Compound  Case  Functional  Remark  Result
the aqueous cleavage of the Si-Cl bond of Si(SiH3)3-Cl (a cluster model of silicon after a halogen's etch) by water  no further explicit waters, etchant at 1 mol/L, direct path with no adduct  LC-ωPBE-D3(BJ)/SMD//B3LYP-D4  this method missed its lab check; the change with temperature is unreliable  log10 of the Eyring rate per bond in s⁻¹ (80 °C, in pure water) -4.7; log10 of the Eyring rate per bond in s⁻¹ (160 °C, in pure water) -2.2
hydrolytic cleavage of the tin–oxygen bond of the SnO2 model compound SnF3-OSn(OH)3 by H3O⁺ in aqueous acid  hydrolysis reaction, 3 additional explicit waters, etchant concentration 1 mol/L  ωB97M-V/C-PCM//B3LYP-D4  this method missed its lab check; the change with temperature is unreliable; the metal has fewer neighbors than in many solids, so may react far more easily than its film; the metal may hold too few waters; ωB97M-V's barriers on metals are below measured ones; forms with a further bridge, which can be much lower, were left out  log10 of the Eyring rate per bond in s⁻¹ (80 °C, 1 mol/L of etchant) 2.0; log10 of the Eyring rate per bond in s⁻¹ (160 °C, 1 mol/L of etchant) 4.0
aqueous Si-N scission of Si(NHSiH3)(NH2)2-NHSiH3 (SiN cluster model) by 2 HF  associative reaction path, 1 M etchant as a preformed complex, 3 added explicit waters  LC-ωPBE-D3(BJ)/SMD//B3LYP-D4  this method missed its lab check; the change with temperature is unreliable; probably overstates the barrier, as another protonated group would leave first; ωB97M-V's Si-N barriers are far below those from measured etch rates  log10 of the Eyring rate per bond in s⁻¹ (80 °C, 1 mol/L of preassociated etchant) 5.1
the aqueous cleavage of the Si-Ge bond of SiHF2-GeH3 (a cluster model of SiGe) by F⁻  3 further explicit waters, etchant at 1 mol/L, associative path  PBE0-D3(BJ)/SMD//B3LYP-D4  this method missed its lab check; the change with temperature is unreliable; ωB97M-V's barriers for Ge and SiGe are far above those from measured etch rates  log10 of the Eyring rate per bond in s⁻¹ (80 °C, 1 mol/L of etchant) 5.3
NH3-assisted hydrolysis of the Ge–Ge bond in the germanium cluster model GeH(GeH3)(OH)-GeH3 in aqueous solution  1 M etchant, 3 more waters treated explicitly, associative channel  r2SCAN-D4/SMD//B3LYP-D4  this method missed its lab check; the change with temperature is unreliable; ωB97M-V's barriers for Ge and SiGe are far above those from measured etch rates  log10 of the Eyring rate per bond in s⁻¹ (80 °C, 1 mol/L of etchant) -3.2
aqueous cleavage of the Si-O bond of Si(OH)2-O in the ring Si(OH)2O(SiH2O)2 (a cluster model of strained SiO2) by OH⁻ with N(CH3)4⁺  associative reaction path, 1 M etchant as a preformed complex, 3 added explicit waters  PBE0-D3(BJ)/SMD//B3LYP-D4  this method missed its lab check; the change with temperature is unreliable  log10 of the Eyring rate per bond in s⁻¹ (80 °C, 1 mol/L of preassociated etchant) 3.9
aqueous cleavage of the Si-O bond of SiF3-OAl(OH)3⁻ (a cluster model of a silicate of Al) by HF with H3O⁺  associative reaction path, 1 M etchant as a preformed complex, 3 added explicit waters  ωB97M-V/C-PCM//B3LYP-D4  this method missed its lab check; the change with temperature is unreliable; the metal has fewer neighbors than in many solids, so may react far more easily than its film; the metal may hold too few waters; forms with a further bridge, which can be much lower, were left out  log10 of the Eyring rate per bond in s⁻¹ (80 °C, 1 mol/L of preassociated etchant) 7.1
aqueous cleavage of the Si-B bond of SiH2(OH)-BH3⁻ (a cluster model of boron-doped silicon) by water (helped by H3PO4)  explicit solvation by 3 extra waters, 1 molar etchant, direct channel, not via an adduct  PBE0-D3(BJ)/SMD//B3LYP-D4  this method missed its lab check; the change with temperature is unreliable  log10 of the Eyring rate per bond in s⁻¹ (80 °C, 1 mol/L of etchant) 1.7; log10 of the Eyring rate per bond in s⁻¹ (160 °C, 1 mol/L of etchant) 2.0